Computed values

formula  system  theory  remark  result
aqueous ScCl2(H2O)-OSc(OH)2(H2O) + HCl reaction (Sc–O cleavage, Sc2O3 cluster model)  extra explicit H2O: 3, etchant: 1 mol/L, preassociated, pathway: metal binds incoming ligand first  ωB97M-V/C-PCM//B3LYP-D4  this method missed its lab check; includes the metal's uptake of water; the metal may hold too few waters; forms with a further bridge, which can be much lower, were left out  Gibbs free energy of the reactant complex relative to the separated reactants at 25 °C -157.4 kJ/mol; relative Gibbs energy of TS1 (Sc-Cl formation, 25 °C, separated reactants taken as zero) -145.9 kJ/mol; relative free energy of the pre-cleavage intermediate carrying a new non-aqua ligand on the metal (25 °C, sum of isolated reactants set to zero) -198.2 kJ/mol; ΔG of TS2 vs. separated reactants (Sc–O cleavage, 25 °C) -127.0 kJ/mol; Gibbs free energy of the product complex relative to the separated reactants at 25 °C -156.3 kJ/mol
H3PO4-aided aqueous reaction of water with the SiBN model cluster Si(OH)3-NHBH2 that breaks the Si–N bond  direct reaction in 1 M etchant without forming an adduct, 3 extra explicit solvent waters  r2SCAN-D4/SMD//B3LYP-D4  this method missed its lab check  Gibbs free energy of the reactant complex relative to the separated reactants at 25 °C 8.7 kJ/mol
aqueous-phase oxidation by the ClO⁻ anion of the Si-Si bond in SiH(OH)-Si on a silicon (100) surface modeled by an edge of a ten-atom silicon cage with H termination  reactants plus 3 explicit H2O, etchant conc. 1 M, multistep oxidative route  PBE0-D3(BJ)/SMD//B3LYP-D4  this method missed its lab check  Gibbs free energy of the reactant complex relative to the separated reactants at 25 °C 12.5 kJ/mol; relative Gibbs energy of TS1 (Si-O formation, 25 °C, separated reactants taken as zero) 42.1 kJ/mol; relative Gibbs energy of the intermediate adduct (25 °C, separated reactants taken as zero) 30.5 kJ/mol; Gibbs energy of the second transition state relative to the separated reactants (Si-O forms, Si-Si breaks and O-Cl breaks, 25 °C) 38.1 kJ/mol; Gibbs free energy of the product complex relative to the separated reactants at 25 °C -439.0 kJ/mol
H3PO4-aided aqueous reaction of water with the SiGe model cluster SiH2(GeH3)-OH that breaks the Si–O bond  microsolvated by 3 extra waters, 1 mol/L etchant, associative route  ωB97M-V/SMD//B3LYP-D4  this method missed its lab check  Gibbs free energy of the reactant complex relative to the separated reactants at 25 °C 19.6 kJ/mol; relative Gibbs energy of the intermediate adduct (25 °C, separated reactants taken as zero) 59.1 kJ/mol; Gibbs free energy of the product complex relative to the separated reactants at 25 °C 18.4 kJ/mol
aqueous-phase reaction in which peroxyacetic acid oxidizes the Ge-Ge bond of the germanium model cluster Ge(GeH3)(OH)F-GeH3  reactants plus 3 explicit H2O, etchant conc. 1 M, multistep oxidative route  LC-ωPBE-D3(BJ)/SMD//B3LYP-D4  this method missed its lab check  Gibbs free energy of the reactant complex relative to the separated reactants at 25 °C 16.1 kJ/mol; Gibbs free energy of the first transition state (Ge-O bond formation and 3 H transfers) relative to the separated reactants at 25 °C 53.1 kJ/mol; relative Gibbs energy of the intermediate adduct (25 °C, separated reactants taken as zero) 47.0 kJ/mol; Gibbs energy at 25 °C of the second activated complex (formation of Ge–O, scission of Ge–Ge and O–O, transfer of hydrogen) taking the separated reactants as zero 127.2 kJ/mol; Gibbs free energy of the product complex relative to the separated reactants at 25 °C -366.7 kJ/mol
Zn-O cleavage step in wet etching of In, Ga, Zn or Sn oxide (e.g. IGZO or ITO) with aqueous H3PO4 (cluster model Zn(OH)(H2O)2-OGa(OH)2(H2O))  explicit solvation by 3 further H2O, 1 mol dm⁻³ etchant, mechanism in which the metal first coordinates the new ligand  LC-ωPBE-D3(BJ)/SMD//B3LYP-D4  this method missed its lab check; includes the metal's uptake of water; the metal may hold too few waters; forms with a further bridge, which can be much lower, were left out  Gibbs free energy of the reactant complex relative to the separated reactants at 25 °C -49.4 kJ/mol; relative Gibbs energy of TS1 (Zn-O formation, 25 °C, separated reactants taken as zero) -38.3 kJ/mol; relative free energy of the pre-cleavage intermediate carrying a new non-aqua ligand on the metal (25 °C, sum of isolated reactants set to zero) -69.8 kJ/mol; Gibbs free energy of the product complex relative to the separated reactants at 25 °C -59.3 kJ/mol
reaction of the F⁻ anion with Hf(OH)3–OHf(OH)3 (model compound for HfO2) that cleaves the Hf–O linkage in water  explicit solvation by 3 further H2O, 1 mol dm⁻³ etchant, mechanism in which the metal first coordinates the new ligand  ωB97M-V/C-PCM//B3LYP-D4  this method missed its lab check; includes the metal's uptake of water; the metal may hold too few waters; forms with a further bridge, which can be much lower, were left out  Gibbs free energy of the reactant complex relative to the separated reactants at 25 °C -119.9 kJ/mol; relative Gibbs energy of TS1 (Hf-F formation, 25 °C, separated reactants taken as zero) -110.7 kJ/mol; relative free energy of the pre-cleavage intermediate carrying a new non-aqua ligand on the metal (25 °C, sum of isolated reactants set to zero) -197.7 kJ/mol; ΔG of TS2 vs. separated reactants (Hf–O cleavage, 25 °C) -132.6 kJ/mol; Gibbs free energy of the product complex relative to the separated reactants at 25 °C -138.1 kJ/mol
the aqueous cleavage of the Si-Ge bond of SiH(OH)2-GeH3 (a cluster model of SiGe) by F⁻ with NH4⁺  3 further explicit waters, etchant at 1 mol/L, its parts already together, associative path  ωB97M-V/C-PCM//B3LYP-D4  this method missed its lab check  Gibbs free energy of the reactant complex relative to the separated reactants at 25 °C 12.3 kJ/mol; relative Gibbs energy of TS1 (Si-F formation, 25 °C, separated reactants taken as zero) 32.4 kJ/mol; ΔG for forming the first intermediate, an adduct, from the separate reactants at 25 °C 21.7 kJ/mol; ΔG of TS2 vs. separated reactants (Si–Ge cleavage, 25 °C) 27.8 kJ/mol; G(INT2) − G(separated reactants) at 25 °C (bond broken, new group on the center) 2.4 kJ/mol; free energy of the third activated complex (H transfer) relative to the sum of the individual reactant free energies at 25 °C 11.6 kJ/mol
Si(GeH3)(OH)2-GeH3 + H2O2 reaction in water (Si–Ge bond oxidation, cluster model of SiGe)  reactants plus 6 explicit H2O, etchant conc. 1 M, multistep oxidative route  PBE0-D3(BJ)/SMD//B3LYP-D4  this method missed its lab check  Gibbs free energy of the reactant complex relative to the separated reactants at 25 °C 7.2 kJ/mol; G(TS1) − G(separated reactants) for Si–O bond formation with H transfer at 25 °C 67.5 kJ/mol; relative Gibbs energy of the intermediate adduct (25 °C, separated reactants taken as zero) 57.4 kJ/mol; Gibbs energy of the second transition state relative to the separated reactants, Ge-O forms, Si-Ge breaks, O-O breaks and 2 H transfers, 25 °C 66.1 kJ/mol; Gibbs free energy of the product complex relative to the separated reactants at 25 °C -439.3 kJ/mol
hydrolysis of the Ge-Ge bond in Ge(GeH3)(OH)2-GeH3 (a cluster model of germanium) in aqueous solution  extra explicit H2O: 6, medium: pure water, mechanism: direct with no adduct  PBE0-D3(BJ)/SMD//B3LYP-D4  this method missed its lab check  Gibbs free energy of the reactant complex relative to the separated reactants at 25 °C 3.5 kJ/mol; ΔG(TS1) vs. separated reactants (Ge-O forms, Ge-Ge breaks, H transfer, 25 °C) 122.9 kJ/mol; Gibbs energy with respect to the infinitely separated reactants of the intermediate with the bond cleaved and a new group attached to the centre at 25 °C 116.9 kJ/mol; Gibbs free energy of the product complex relative to the separated reactants at 25 °C 11.9 kJ/mol
the aqueous cleavage of the Sn-O bond of Sn(CH3)(OH)2-OSn(OH)2CH3 (a cluster model of a tin-oxo resist) by water (helped by NH3)  3 further explicit waters, etchant at 1 mol/L, hydrolysis  ωB97M-V/SMD//B3LYP-D4  this method missed its lab check; includes the metal's uptake of water; the metal may hold too few waters; forms with a further bridge, which can be much lower, were left out  Gibbs free energy of the reactant complex relative to the separated reactants at 25 °C -33.0 kJ/mol; free energy change from the separate reactants to the Sn-O bond-breaking transition state at 25 °C 0.3 kJ/mol; Gibbs free energy of the product complex relative to the separated reactants at 25 °C -18.3 kJ/mol
aqueous Si-O hydrolysis of low-k OSG (cluster model Si(CH3)2(OH)-OH)  associative reaction in pure water with 3 more waters included explicitly  ωB97M-V/SMD//B3LYP-D4  this method missed its lab check  Gibbs free energy of the reactant complex relative to the separated reactants at 25 °C 12.5 kJ/mol; Gibbs free energy of the first transition state (Si-O bond formation and 3 H transfers) relative to the separated reactants at 25 °C 130.9 kJ/mol; ΔG for forming the first intermediate, an adduct, from the separate reactants at 25 °C 119.7 kJ/mol; relative free energy at 25 °C of the adduct formed as the second intermediate, with the sum of the isolated reactants set to zero 136.8 kJ/mol; Int3 adduct free energy vs. free reactants (25 °C) 120.7 kJ/mol; ΔG‡(TS4) vs. separated reactants, Si-O breaks, 3 H transfers, 25 °C 130.0 kJ/mol